According to HSE06, interstitial S diffusion in InGaZnO$_{4}$ (P2/m, #10) (with its cations ordered, path: the lowest for long-range travel along one line, charge 0) (remark: a rival form or path lies close; not checked against measurements) has a lowest eigenvalue of the saddle-point elastic dipole tensor relative to the orientation-averaged ground state (positive for lattice expansion) of -10.3 eV, an intermediate principal value of the saddle-point elastic dipole tensor relative to the orientation-averaged ground state (positive = expansive) of 3.0 eV and a maximum eigenvalue of the elastic dipole difference P$_{saddle}$ − ⟨P$_{gs}$⟩, with ⟨ ⟩ the average over orientations (positive = expansive) of 10.8 eV.